Simulation summary

formula  space group  method  result
Ba2Zn7Al  P-4m2  PET-MAD-S 1.6 (machine-learned potential)  Hill shear modulus 19.73 GPa; Young's modulus (Voigt–Reuss–Hill average) 51.42 GPa; elastic constant C11 86.06 GPa; elastic constant C12 10.73 GPa; elastic constant C13 37.53 GPa; elastic constant C33 49.63 GPa
SeS3  P1  rev-vdW-DF2  Hill shear modulus 8.57 GPa; Young's modulus (Voigt–Reuss–Hill average) 21.48 GPa; ΔE_mix vs. C2/c Se and C2/c S 16.85 meV/atom; ν_VRH 0.253
Nb2Ta2VAl  C2/m  PET-MAD-S 1.6 (machine-learned potential)  Hill shear modulus 73.82 GPa; Young's modulus (Voigt–Reuss–Hill average) 191.8 GPa; max. Γ phonon freq. (computed cell) 466.3 cm^-1; ΔE_mix vs. R-3m Nb2V3Al and R-3m Nb2Ta3Al -9.410 meV/atom; ν_VRH 0.299; longitudinal wave speed cL in a polycrystal 5.082 km s⁻¹
Ag1 O8 Sc1 Te2  Cmmm, #65  DFT-PBEsol  Hill shear modulus 51.22 GPa; Young's modulus (Voigt–Reuss–Hill average) 137.5 GPa; ν_VRH 0.342; longitudinal wave speed cL in a polycrystal 6.020 km s⁻¹; speed of sound (shear waves, polycrystal) 2.948 km s⁻¹; Debye temperature from elastic wave velocities 423.8 K